First-principles data

formula; method; remark; ΔG_ads (harmonic approximation, 200 °C, 10 Pa) [eV]; ΔG_ads (harmonic approximation, 300 °C, 10 Pa) [eV]; ΔG_ads (harmonic approximation, 400 °C, 10 Pa) [eV]
CH4 adsorbed on the Mo(111) surface; r2SCAN+rVV10//rev-vdW-DF2; the same calculation in rev-vdW-DF2 missed its lab check on binding energies; 0.57; 0.74; 0.90
Al(N(CH3)2)Cl2 adsorbed on Al-terminated θ-CuAl2(001); r2SCAN+rVV10//rev-vdW-DF2; the same calculation in rev-vdW-DF2 missed its lab check on binding energies; -1.04; -0.75; -0.47
Al(CH3)3 adsorbed on the Ru(0001) surface; rev-vdW-DF2; "this method missed its lab check on binding energies; some starts fell apart, so it may be short-lived"; -0.49; -0.20; 0.08
Al(CH3)Cl2 adsorbed on the Ni(111) surface; optB88-vdW//rev-vdW-DF2; "the same calculation in rev-vdW-DF2 missed its lab check on binding energies; a bond is so stretched that an adsorbate may be little more than its pieces; some starts fell apart, so it may be short-lived"; -0.49; -0.24; 0.01
SiF3N(CH3)2 adsorbate on a Si/Ti-terminated (131) slab of C54-type TiSi2 (bulk axes a < b < c); r2SCAN+rVV10//rev-vdW-DF2; the same calculation in rev-vdW-DF2 missed its lab check on binding energies; 0.18; 0.46; 0.74
TiF4 on the Al-terminated (110) surface of Al3Ti; optB88-vdW//rev-vdW-DF2; the same calculation in rev-vdW-DF2 missed its lab check on binding energies; -1.12; -0.85; -0.58
H2O* on N/Ti-terminated TiN(100); rev-vdW-DF2; this method missed its lab check on binding energies; 0.49; 0.71; 0.92
Al[CH3CH(CH2)CH3]3 adsorbed on RuAl(100) terminated by a layer of Al atoms; rev-vdW-DF2; this method missed its lab check on binding energies; -0.02; 0.29; 0.60